crystal & space group & theory & lowest optical phonon at the zone centre (negative if imaginary) [cm⁻¹] \\
\hline
tetragonal magnesium metatitanate (MgTiO3) & No. 140 & DFT (LDA) & -252.3 \\
orthorhombic CuGaSeTe & No. 24 & DFT (LDA) & 59.23 \\
monoclinic Ni4GeSi3 & No. 4 & MACE-MPA-0 (machine-learned potential) & 98.24 \\
CuInNF & P3m1 & BLYP & -104.9 \\